Calculated properties

TM predicts that Cl substituting for O (site 5 of 7) in BaV2P4O14 in P-1 (1 in 28) has a net spin moment of the cell of 9 μB and a largest spin moment on one atom of 2.129 μB.

rev-vdW-DF2 gives a Mo_As center (6-fold site) in α-As2Te3 in C2/m (8.33% Mo) a net spin moment of the cell of 3.002 μB and a largest spin moment on one atom of 1.929 μB.

mBJ predicts that a Ru_Mg center in MgB4 in Pnma (1 in 8) (remark: doubtful: the moment doesn't fit the electron count, so bands are partly filled on this k-mesh) has a net spin moment of the cell of 0.889 μB and a largest spin moment on one atom of 0.671 μB.

r2SCAN+rVV10 gives Sc substituting for Cu in CuSiO3 in Pmma (25% Sc) (remark: not the ground state; doubtful: the moment doesn't fit the electron count, so bands are partly filled on this k-mesh) a net spin moment of the cell of 1.667 μB and a largest spin moment on one atom of 0.656 μB.

TPSS predicts that a V_Al^{0} center (site 1 of 2) in Al2TaNbO8 in C2 (24-atom cell) has a net spin moment of the cell of 3 μB and a largest spin moment on one atom of 0.613 μB.

DFT (PBEsol) predicts that an In_Ni center in Ca2NiN2 in I4/mmm (1 in 6) (remark: doubtful: it relaxed to a cell whose proportions differ from the given one's by over 8%) has a net spin moment of the cell of 1.091 μB and a largest spin moment on one atom of 0.934 μB.

r2SCAN+rVV10 predicts that Bi substituting for Te in SrTeO3 in P21/c (1 in 8) has a net spin moment of the cell of 1 μB and a largest spin moment on one atom of 0.263 μB.

mBEEF gives an Au_Zn center in Mg2SnZnO4 in Pmm2 (1 in 4) a net spin moment of the cell of 1 μB and a largest spin moment on one atom of 0.249 μB.

rev-vdW-DF2+U predicts that As substituting for Zn (6-fold site) in Zn2TiO4 in P4322 (1 in 8) has a net spin moment of the cell of 1 μB and a largest spin moment on one atom of 0.800 μB.

DFT (r2SCAN) gives Y substituting for Sr in SrV2O6 in C2/m (1 in 6) a net spin moment of the cell of 1 μB and a largest spin moment on one atom of 0.173 μB.

DFT (r2SCAN) gives a Br_O center in Fe2O3 in R-3c (1 in 24) (remark: doubtful: the cells may be in different spin or electronic states, so their differences needn't come from the stated change) a net spin moment of the cell of 55 μB.

DFT (PBEsol) gives a neutral I interstitial in SrFeO6I in P312 (27-atom cell) (remark: not the ground state) a net spin moment of the cell of 14 μB and a largest spin moment on one atom of 3.772 μB.

hybrid DFT (HSE06) predicts that a Pt_Li center in NaLi2AsO4 in Pmn21 (25% Pt) (remark: doubtful) has a net spin moment of the cell of 0.333 μB and a largest spin moment on one atom of 0.247 μB.

r2SCAN+rVV10 gives a neutral K vacancy in KAuI4 in P21/c (24-atom cell) a net spin moment of the cell of 1 μB and a largest spin moment on one atom of 0.132 μB.

DFT (r2SCAN) gives a V_Cs^{0} center in CsAgZrF6 in P312 (54-atom cell) a net spin moment of the cell of 1 μB and a largest spin moment on one atom of 0.129 μB.

DFT (r2SCAN) gives H4Mn2P2SO9 in P1 (close pair) (remark: not the ground state) a net spin moment of the cell of 16 μB and a largest spin moment on one atom of 3.772 μB.

DFT (PBEsol) gives a V_C^{0} center in Y2CN2O2 in P63/mmc (42-atom cell) a net spin moment of the cell of 2 μB and a largest spin moment on one atom of 0.365 μB.

DFT-LDA gives a Ni_Ti^{0} center in BaTiNiP2 in I-4m2 (25-atom cell) (remark: doubtful) a net spin moment of the cell of 0.326 μB and a largest spin moment on one atom of 0.061 μB.

DFT (r2SCAN) predicts that a V_In^{0} center (site 1 of 3) in Sc4In3AlN8 in R3m (48-atom cell) (remark: doubtful: the moment doesn't fit the electron count, so bands are partly filled on this k-mesh) has a net spin moment of the cell of 1.802 μB and a largest spin moment on one atom of 0.460 μB.

DFT (PBEsol) gives an As_S center (next to 4 Bi) in SrBi2S4 in Cmcm (4.17% As) a net spin moment of the cell of 1 μB and a largest spin moment on one atom of 0.484 μB.

DFT (r2SCAN) predicts that a V_Br^{0} center (site 1 of 3) in MoBr4 in C2/m (30-atom cell) has a net spin moment of the cell of 9 μB and a largest spin moment on one atom of 1.722 μB.

DFT-LDA predicts that a Te_Br center (2-fold site) in KBr3 in R-3m (1 in 24) has a net spin moment of the cell of 1 μB and a largest spin moment on one atom of 0.904 μB.

rVV10 predicts that Ge substituting for S in galena (PbS) in Fm-3m (1 in 16) (remark: doubtful) has a net spin moment of the cell of 0.250 μB and a largest spin moment on one atom of 0.082 μB.

DFT (r2SCAN) gives a W_V center in zircon GdVO4 (25% W) (remark: doubtful) a net spin moment of the cell of 28.78 μB and a largest spin moment on one atom of 6.762 μB.